First-principles data

rev-vdW-DF2 predicts that rhombohedral Tl2CaO2 (#166) has a volume per atom of 19.4 Å³/atom.
r2SCAN meta-GGA predicts that the (11-22) surface of Rh5Ge3 (P63/mcm) has a work function Φ of 4.70 eV.